We ran r²SCAN on Y2ThRu6 (C2/c) and found that its formation energy per atom is -0.31 eV per atom.

When RaBaCe₂As₄ (Imma) is calculated with r2SCAN+rVV10, the crystal density is 6.24 g/cm3, the E_compound − E_competing phases is 49 meV atom⁻¹ and the atomization energy per atom is 4.53 eV per atom.

We ran r²SCAN on a (10-17)-oriented surface of CsAu₂Zn (R-3m) and found that its specific surface energy is 0.42 J/m2.

We ran r²SCAN on CuAl₂Si₂As₅ (P1) and found that its formation energy per atom is -0.31 eV per atom.

When CuZn₄O₅ (I-4) (temperature: 300) is calculated with r2SCAN+U (remark: without scattering by spins), the maximum directional κL at 300 K from the r2SCAN+U phonon Boltzmann transport equation is 5.79 W/(m K), the r2SCAN+U BTE mean phonon thermal conductivity at 300 K neglecting phonon-isotope scattering is 5.61 W/(m K), the a-axis lattice thermal conductivity κ_lat at 300 K (r2SCAN+U, phonon BTE) is 5.38 W/(m K), the b-axis lattice thermal conductivity κl at T = 300 K from Boltzmann transport theory at the r²SCAN+U level is 5.38 W/(m K) and the c-axis lattice thermal conductivity at 300 K from the Boltzmann transport equation with r2SCAN+U is 5.79 W/(m K).

We ran r2SCAN, of the electrons alone, at long wavelengths on GaHf2TaO8 (I-42m) and found that its birefringence is 0.069 and its refractive index n is 2.216.

We ran r²SCAN on a (001)-oriented surface of TbNiSi₂ (Cmcm) (spin-paired calculation) and found that its specific surface energy is 1.50 J/m2.

When Ca2MgTe3 (P2/m) is calculated with r2SCAN+rVV10, the formation energy per atom is -1.57 eV per atom.

When a (110)-oriented surface of Ag₂HgTiS₄ (Pmn2₁) is calculated with r2SCAN+rVV10, the specific surface energy is 0.33 J/m2.

When AgGe₂AsP₂ (Cmc2₁) is calculated with Meep, on r2SCAN with the gap of HSE06, the wire-grid extinction ratio (ER) at λ = 365 nm is 38.9 dB and the pass-axis transmittance of the wire grid at 365 nm is 62 %.

When LaNdO2Te (I4mm) is calculated with HSE06 (remark: 4f levels left out), the calculated lowest direct bandgap is 3.01 eV.

When SrLa2Si2S2 (R-3m) is calculated with r²SCAN, the bulk modulus is 70 GPa.

When a (001)-oriented surface of Ba₂Pt₅Hg (P2/m) is calculated with r²SCAN, the E_vac − EF is 1.79 eV.

When AgZn₂InTe₄ (I-42m) is calculated with r2SCAN+rVV10, the formation energy per atom is -0.42 eV per atom.

When CaV₆O₁₆ (Pm) is calculated with r²SCAN, the bulk modulus is 55 GPa.

We ran r²SCAN on Mo3SiC (Cmcm) and found that its net spin moment is 0.00 Bohr magnetons per atom.